amorphous InGaZnO4 (a-InGaZnO4), O atom (bonded to 2 In and 1 Ga; to 3 In and 1 Ga without the defect; 1.97 Å from the defect) at interstitial H (charge -1; as a hydroxyl; nearest metals Zn at 2.4 Å, In at 2.6 Å, In at 2.6 Å, Zn at 2.8 Å and In at 3.2 Å) by r2SCAN (remark: not checked against measurements; a learned potential made the glass; it may ionize in a larger cell; metals trap two of the electrons, and in HSE06 such forms are almost never as stable as charge +1; includes a lasting rearrangement of the glass; without the cell's charged background, about 0.2 eV higher per unit of positive charge; with the core hole its sign may differ) → initial-state O 1s binding-energy shift (relative to its element's mean in the defect-free film) 0.30 eV, initial-state O 1s binding-energy shift (relative to the same atom without the defect) -0.39 eV